Simulation summary

Task: estimate the rev-vdW-DF2//r2SCAN+rVV10 result for Cl2 on the fluorinated rutile SnO2(110) surface carrying 4.7 terminal and 4.7 bridging F atoms per nm² (coverage 0.78 per nm², intact) (remark: not checked against measurements; the gap nearly closes, so it's sensitive to the cell and method; depends on the slab's thickness).
Answer: E_ads (negative for stable adsorption) -0.27 eV

Task: estimate the r2SCAN+rVV10//rev-vdW-DF2 result for Mo((CH3)3CN)2(N(CH3)2)2 adsorbed on Mo(110) precovered with 14.3 Al per nm² (1.75 nm² cell) (remark: the same calculation in rev-vdW-DF2 missed its lab check on clean surfaces).
Answer: adsorption energy (negative values indicate binding) -2.55 eV and change in E_ads with respect to the pristine surface (positive = less strongly bound) 2.73 eV

Task: estimate the r2SCAN+rVV10//rev-vdW-DF2 result for SiCl4 on Ni-terminated δ-Ni2Si(100) (b < a < c setting) with 5.7 Cl nm⁻² preadsorbed (1.05 nm² cell) (remark: the same calculation in rev-vdW-DF2 missed its lab check on clean surfaces).
Answer: adsorption energy (negative values indicate binding) -0.85 eV and change in E_ads with respect to the pristine surface (positive = less strongly bound) 0.30 eV

Q: What does optB88-vdW//rev-vdW-DF2 give for Al(CH3)2Cl adsorbed on Al/Sc-terminated Al3Sc(111) precovered with 10.3 Sc per nm² (1.16 nm² cell) (remark: the same calculation in rev-vdW-DF2 missed its lab check on clean surfaces; the surface itself rearranges; the program warned about an electronic state; an adsorbed state may be short-lived; it may split as it lands)?
A: The adsorption energy (negative values indicate binding) is -3.05 eV.

Task: estimate the rev-vdW-DF2 result for Cu(iPr-amd) adsorbed on Al/Cu-terminated θ-CuAl2(101) (iPr-amd: N,N'-diisopropylacetamidinate) (remark: this method missed its lab check).
Answer: adsorption energy (negative values indicate binding) -4.47 eV and formation energy (reference phases: Cu(s), CH4(g), NH3(g), H2(g)) 5.11 eV

Q: What does ωB97M-V//r2SCAN+rVV10 give for SiH3Cl adsorbate on a bare m-HfO2(-111) slab (coverage 0.76 per nm², intact) (remark: not checked against measurements; partly dissociated, with a bond stretched by over 18%; at best metastable, as a reacted form is lower in r2SCAN+rVV10)?
A: The E_ads (negative for stable adsorption) is -1.74 eV.

Q: What does r2SCAN+rVV10//rev-vdW-DF2 give for HCHO on the Rh(111) surface at a hexafluoroacetylacetonate precoverage of 1.3 nm⁻² (1.57 nm² cell, hfac: hexafluoroacetylacetonate) (remark: the same calculation in rev-vdW-DF2 missed its lab check on clean surfaces; the slab's lower magnetic state isn't used)?
A: The adsorption energy (negative values indicate binding) is -1.46 eV.

Q: What does r2SCAN+rVV10//rev-vdW-DF2 give for CO2 adsorbed on Ir(211) precovered with 9.1 CO per nm² (1.09 nm² cell) (remark: the same calculation in rev-vdW-DF2 missed its lab check on clean surfaces)?
A: The adsorption energy (negative values indicate binding) is -0.29 eV.